Simulation summary

With LDA, we obtain for polar orthorhombic (Pca21) Hf0.5Zr0.5O2 with Zn on 3.12% of the cation sites and compensating vacancies on 1.56% of the O sites ((111) film at 0% biaxial strain, one quasi-random Zr16Hf15ZnO63 cell, lowest unconstrained path found for polarization reversal in 32 formula units) (remark: not checked against measurements) a ferroelectric switching barrier of 33.5 meV per formula unit. With HSE06 ΔSCF on r2SCAN+rVV10 geometries, we obtain for a C atom (in C5HF6O2; bonded to 3 F and C; one of 2 alike) of reacted hexafluoroacetylacetone (enol) (split into C5HF6O2 (on Ti) and H (on O)) on bare (110)-oriented surface of rutile-structured TiO₂ (adsorbate coverage of 0.87 per nm²) (remark: not checked against measurements; other products may be lower) a C 1s BE shift relative to the free Hhfac molecule (C bonded to 3 F and C), 2-atom average of -1.01 eV. Calculations on interstitial O atom in the vicinity of the a-HfO₂/a-In₂O₃ interface (1.0 Å into the amorphous In2O3 from interface 1, bonded to 1 Hf + 2 In at charge +2, bonded to 2 Hf + 2 In at charge -2, Fermi level at the VBM of amorphous In2O3, against O2 molecules) with r²SCAN (remark: one site in one model; the defect moves or rebonds away from this site; not converged with the cell's size; its depth differs with its charge; not checked against measurements) yield a defect formation energy in charge state -1 of 1.87 eV and a defect formation energy in charge state -2 of 2.50 eV. With LAK ΔSCF on r2SCAN geometries, we obtain for a Ga atom (with a share of the trapped electrons; neighbours O at 1.85, 1.85 and 1.94 Å; nearest metal In at 2.70 Å; 1.68 Å from the defect) at an O vacancy with one H 2.5 Å away (charge -1; as H on metal; the missing O was bonded to 2 In, 1 Ga and 1 Zn; the metals nearest to the vacant site are In at 1.6 Å, Ga at 1.7 Å, Zn at 2.3 Å, In at 2.6 Å and In at 3.5 Å) in amorphous In-Ga-Zn oxide (In:Ga:Zn = 2:3:1) (remark: not checked against measurements; a learned potential made the glass; metals trap two of the electrons, and in HSE06 such forms are almost never as stable as charge +1; without the cell's charged background, about 0.2 eV higher per unit of positive charge) a Ga 2p core-level binding energy shift relative to the Ga average in the defect-free film of -0.91 eV. Calculations on AlH(CH₃)* → AlH* + CH₃* on Al/Ru-terminated RuAl(110) with RPBE//rev-vdW-DF2 (remark: this method puts whole depositions too far uphill) yield a ΔE_rxn (species adsorbed separately) of 1.08 eV. Calculations on the gas-phase dissociative electron attachment e⁻ + ZnEt(iPr) → Zn(iPr) + C2H5⁻ with CCSD(T)//ωB97X-D3(BJ) (remark: not checked against measurements) yield a thermodynamic threshold (T = 0 K) of 3.07 eV. With rev-vdW-DF2, we obtain for the N adatom defect in free-standing monolayer GaS (remark: the same atoms are lower as another defect; not checked against measurements) a binding energy of the free neutral atom to the sheet (positive if bound) of 1.78 eV. Calculations on a free-standing (010) film of 6 cation layers cut from polar orthorhombic (Pca21) HfO2 (polar axis c, bare) with r2SCAN+rVV10 (remark: not checked against measurements; it may have no barrier to the lower form; only metastable) yield a γ_surf (mean of both faces) of 2.33 J/m^2, a total energy relative to the bulk m-phase (P21/c) of 682.7 meV per cation, a relative energy (vs. this slab's lowest-energy structure found) of 65 meV per cation and an absolute electrostatic potential energy difference between the vacuum regions on either side of the slab of 0.00 eV. With RPBE//rev-vdW-DF2, we obtain for the surface step Rh(CH₃C(O)CHC(CH₂)O)(acac)2* → Rh(acac)2* + CH₃C(O)CHC(CH₂)O* on the Rh(100) surface (acac: acetylacetonate) (remark: this method puts whole depositions too far uphill) a ΔE_rxn (species adsorbed separately) of -0.11 eV. Calculations on a surface O atom (bonded to H and Zn, and to Hf of the adsorbate; accepting an H bond from O; 0.1 Å above the adsorbate-free surface's top heavy atom) beside the adsorbed product of the step O-H* + Hf(NEtMe)4 → O-Hf(NEtMe)3* + HNEtMe on wurtzite ZnO(101̄0) hydroxylated to 3.0 terminal and 3.0 bridging OH plus 3.0 adsorbed H₂O per nm² (adsorbate coverage of 0.75 per nm²) with r2SCAN ΔSCF on r2SCAN+rVV10 geometries (remark: its lab check passed, but had no case like this; the product may have lower forms) yield an O 1s binding energy (referenced to the vacuum level of the adsorbate-free surface, calibrated to one measured line) of 536.47 eV, a ΔBE(O 1s) vs. the substrate peak of 1.51 eV, an initial-state contribution to the O 1s core-level shift relative to the substrate peak of 0.47 eV and a core-hole screening contribution to the O 1s BE shift relative to the substrate signal of 1.04 eV. With rev-vdW-DF2//r2SCAN+rVV10, we obtain for TiO₂-terminated tetragonal SrTiO₃ (001), originally clean, after adsorbing 2.5 HCl per square nanometre (1.21 nm² slab cell) a surface-modification-induced change in vacuum level relative to the electrostatic potential at the slab center of 1.19 eV. With r²SCAN, we obtain for solute W atoms in Al₃Ru₂ [I4/mmm] (rich limits from the elemental reference phases or the onset of spontaneous vacancy formation, neglecting secondary compound phases) (remark: this method missed its lab check; this route is in doubt) an equilibrium E_a for Ru-vacancy-assisted diffusion from the ground-state site, Ru-rich of 8.54 eV and an equilibrium activation energy Q for diffusion via Ru vacancies in the Al-rich limit, measured from its lowest-energy site of 3.76 eV. Calculations on an O atom (bonded to 4 Zn; 3.05 Å from the defect) at an O vacancy holding one H (charge +1; as H on metal; the missing O was bonded to 1 In and 3 Zn; nearest metals In at 1.8 Å, Zn at 2.1 Å, Zn at 2.2 Å, Zn at 2.2 Å and In at 3.3 Å) in In-Zn-O in the amorphous phase (In:Zn at. ratio 1:3) with HSE06 on r2SCAN geometries (remark: such values missed their lab check; a learned potential made the glass) yield a ¹⁷O quadrupole coupling C_Q (eQV_zz/h) of 2.17 MHz. With HSE06 on r2SCAN geometries, we obtain for a Ga atom (bonded to 5 O; 3.29 Å from the defect) at interstitial H (charge -1; as H on metal; nearest metals In at 1.9 Å, Ga at 1.9 Å, Zn at 2.0 Å, Ga at 3.1 Å and Ga at 3.3 Å) in amorphous In-Ga-Zn oxide (In:Ga:Zn = 1:3:2) (remark: such values missed their lab check; a learned potential made the glass; usually not the lowest form at this charge) a ⁷¹Ga NMR quadrupolar coupling parameter C_Q of 21.3 MHz. Calculations on Cu substituting for Si at the coincidence interface of tetragonal MoSi2(110) with β-Si3N4(0001) (substituting for Si 1.0 Å from the interface plane, one solute atom per 0.53 nm², matched at 3:1 surface cells, rotated by 29.9°, Si3N4 strained by 3.1% and 2.8%) with r²SCAN (remark: not checked against measurements; an idealized interface, with no sites tried inside the Si3N4) yield an energy change on moving the solute from a substitutional site in bulk MoSi₂ to the segregation site of 0.22 eV. With PBEsol ΔSCF on r2SCAN geometries, we obtain for As on Te's site next to As on Te's site in zinc-blende CdTe [F-43m] (charge +2, atom: Cd with 1 As at 2.63 Å and 3 Te at 2.73 to 3.23 Å, 2.6 Å from the defect) (remark: such values missed their lab check, which had only other elements) a Cd 3d XPS chemical shift relative to the defect-free host of 0.60 eV. With CCSD(T)//ωB97X-D3(BJ), we obtain for gaseous WCp(NO) (name: (cyclopentadienyl)(nitrosyl)tungsten) (remark: not checked against measurements) an anion vertical detachment energy of 1.74 eV. Calculations on the perovskite polymorph of LaLuO₃ ((111) film at 0% biaxial strain, space group Pnma, pseudocubic axes a ≤ b ≤ c, single domain at 0 K and fixed strain) with LDA (remark: not checked against measurements) yield an out-of-plane dielectric constant between fields of ±1 MV/cm of 30.7, an induced OOP polarization at a bias field of 1 MV/cm of 2.63 μC/cm² and a dielectric energy storage density under a field of 1 MV/cm perpendicular to the film of 1.32 J/cm³. Calculations on the reaction Si2Cl6* → 2 SiCl3* on Si-terminated CoSi2(111) precovered with 3.4 acac per nm² (1.49 nm² cell, acac: acetylacetonate) with r2SCAN+rVV10//rev-vdW-DF2 (remark: the same calculation in rev-vdW-DF2 missed its lab check on clean surfaces' barriers; the layer has a lower arrangement that the search missed; counts from the reactant's rearranged layer; the top may be too high, as its layer is in a higher form than the reactant's; the barrier may be too low, as DFT didn't follow the whole path) yield an apparent activation energy relative to the gas-phase reactant of 2.17 eV. Calculations on the recoil ejection of ZrF from the surface of m-ZrO₂(1̄11) (bare, then O exchanged for 2 F, 10.5/nm²) (outward-normal kick to the whole ZrF group incl. shared ligands, 3 Zr-O, 4 Zr-F and 1 F-Zr bonds to the surface, Zr 4.33 Å below the highest atom, 1.33 nm² cell, 0 K, one trajectory, 19.78 eV recoil, departing fragment = kicked atoms plus ligands that stayed on them, minus any that broke away) with r2SCAN molecular dynamics (remark: may be off, as the trajectory didn't conserve energy well) yield a fragment magnetic moment from atomic-sphere integration, t = 278.82 fs of 0.00 Bohr magnetons. With rev-vdW-DF2//r2SCAN+rVV10, we obtain for the reaction GeH3* → GeH2* + H* (decomposition of an adsorbed fragment; the group's H moves to a surface Ge atom that is two bonds from its site, and its Ge atom bonds to a surface Ge atom that is two bonds from its site) at the two atoms of one dimer (Ge-GeH3 and Ge-H) on otherwise clean Ge(001)-2×1 under +1.5% in-plane strain (in-plane supercell area 2.64 nm²) (remark: not checked against measurements; a state with two lone dangling bonds may have a lower, spin-polarized form) an energy change of the reaction of 0.26 eV. With LAK on r2SCAN geometries, we obtain for an O atom (bonded to 5 Zn; 3.92 Å from the defect) at interstitial H (charge -1; as H on metal; nearest metals Zn at 1.8 Å, Zn at 1.8 Å, Zn at 2.6 Å, Zn at 2.8 Å and Zn at 2.8 Å) in Ga-Zn-O in the amorphous phase (Ga:Zn at. ratio 1:5) (remark: such values missed their lab check; a learned potential made the glass; usually not the lowest form at this charge) a ¹⁷O quadrupole coupling C_Q (eQV_zz/h) of 2.51 MHz. Calculations on interstitial Cr in Ga3AlP4 [P-43m] (an ordered alloy) with r2SCAN with HSE06 band edges (remark: a lower state may be missing; less sure for a partly filled d or f shell; a charge may not be stable) yield a (2+/+) double donor level above the valence band of 0.15 eV and a (2+/+) double donor level below the conduction band of 2.13 eV. Calculations on the point defect Se_{Zn} in zinc monoselenide (total magnetic moment 1 μB for q = +1 and 0 μB for q = 0) with r²SCAN yield a ΔQ (+1/0) of 3.96 amu^½ Å and a maximum displacement of any atom between the q = +1 and q = 0 geometries of 0.34 Å.